Calculated properties

[r²SCAN] Co3PtN [P3m1]: formation energy = 0.1 eV per atom
[r²SCAN] SnPbTe2 [R-3m, #166]: formation energy = -0.4 eV per atom
[r²SCAN] BeNaN [Pnma, #62]: formation energy = -0.7 eV per atom
[GGA-PBE] Lu7Ir2Se2 [Imm2]: formation energy = -1.0 eV per atom